crystal, theory, remark, exchange rate per path for step descent at 25 °C [s⁻¹], exchange rate per path for step descent at 100 °C [s⁻¹], exchange rate per path for step descent at 250 °C [s⁻¹], exchange rate per path for step descent at 400 °C [s⁻¹]
"Zn/Zn(0001), single adatom at a B-type step", transition-state theory on PBEsol with r2SCAN+rVV10's prefactor, "the same calculation in r2SCAN+rVV10 missed its lab check on barriers; the prefactor is assumed, and may be tenfold off; only a scale, as the barrier is under 3 kT", 1.3e+11, 1.9e+11, 2.8e+11, 3.4e+11
a single W adatom at a B step (with a triangular microfacet) of Mg(0001), transition-state theory on PBEsol with r2SCAN+rVV10's prefactor, "the same calculation in r2SCAN+rVV10 missed its lab check on barriers; the adatom is metastable, as it's lower once it enters or rearranges the surface; functionals disagree on its spin; the prefactor is assumed, and may be tenfold off; only a scale, as the barrier is under 3 kT", 5.4e+11, 6.3e+11, 7.5e+11, 8.3e+11
isolated Al atom adsorbed at the B-type ledge of Ag(111) (triangular microfacet geometry), transition-state theory on r2SCAN+rVV10, "this method missed its lab check on barriers; the adatom is metastable, as it's lower once it enters or rearranges the surface; the prefactor is assumed, and may be tenfold off; only a scale, as the barrier is under 3 kT", 2.5e+12, 2.5e+12, 2.6e+12, 2.6e+12
"single Mo atom adsorbed at an A-type, square-microfaceted step of Au(111)", transition-state theory on r2SCAN+rVV10, "this method missed its lab check on barriers; the adatom is metastable, as it's lower once it enters or rearranges the surface; the prefactor is assumed, and may be tenfold off; only a scale, as the barrier is under 3 kT", 4.7e+11, 5.8e+11, 7.3e+11, 8.4e+11